Calculated properties

Compound	Case	Functional	Remark	Result
F/a-HfO2 at 6.7 F atoms nm⁻²	O atom (bonded to Mo, and to Hf of the surface; one of 2 alike) of intact adsorbed MoO2Cl2, 0.84 nm⁻² coverage	r2SCAN on r2SCAN+rVV10 geometries	one small patch, and a learned potential made the glass; the surface is metastable, as it has a lower form; at best metastable, as a reacted form is lower; less sure, as electrons probably drifted into a level that the hole pulls down	final-state partial charge on O from Bader analysis, including the charge of the core hole -0.58 e; screening electrons gained by the adsorbate with the core hole (Bader count, which overstates charge transfer) 0.32
bare amorphous Al2O3 substrate	surface O atom (bonded to H and 2 Al; donating an H bond to O; 0.2 Å below the adsorbate-free surface's top heavy atom) beside reacted EtOH (split into C2H5O (on Al) and H (on O)), 0.90 nm⁻² coverage	r2SCAN on r2SCAN+rVV10 geometries	one small patch, and a learned potential made the glass; other products may be lower	net Bader charge of the oxygen atom in the ground state -1.54 e; final-state partial charge on O from Bader analysis, including the charge of the core hole -0.89 e
low-cristobalite SiO2 (101) facet terminated by single silanols at 4.9/nm²	surface O atom (bonded to Si, and to P of the adsorbate; 0.4 Å below the adsorbate-free surface's top heavy atom) beside the adsorbed product of the step O-H* + P(NMe2)3 → O-P(NMe2)2* + HNMe2, 0.61 nm⁻² coverage	r2SCAN on r2SCAN+rVV10 geometries	the product may have lower forms	net Bader charge of the oxygen atom in the ground state -1.60 e; final-state partial charge on O from Bader analysis, including the charge of the core hole -0.92 e
C-type yttrium sesquioxide	Ge_Y-F_O pair, net charge +2, at the Y lattice position having 6 O atoms 2.25 to 2.33 Å away	r²SCAN	-	Bader effective charge of an individual O atom at a distance of 3.6 Å from the defect center -1.47 e; Bader effective charge of an individual O atom at a distance of 4.1 Å from the defect center -1.45 e; Bader effective charge of an individual Y atom at a distance of 4.1 Å from the defect center 2.20 e; Bader effective charge of an individual O atom at a distance of 4.3 Å from the defect center -1.46 e; Bader effective charge of an individual O atom at a distance of 4.4 Å from the defect center -1.46 e; Bader effective charge of an individual Y atom at a distance of 4.8 Å from the defect center 2.20 e